crystal  symmetry  case  lab value  theory  remark  reciprocal of the direction-averaged inverse hole effective mass [m₀]
rutile (TiO₂)  -  -  TiO2 (anatase, I41/amd): hole mass 0.8 m_e (298 K)  DFT (PBEsol)  -  2.898
NaLaSn2O6  Pmm2  -  -  DFT (LDA)  doubtful  2.198
orthorhombic ordered WS₁.₅Te₀.₅  Imm2, orthorhombic  uniaxial [100] strain of +1%, laterally clamped  -  rev-vdW-DF2  doubtful: the gap is so narrow that the bands may be inverted  1.957
Sr4As2O  I4/mmm  -  -  DFT (PBE)  -  0.351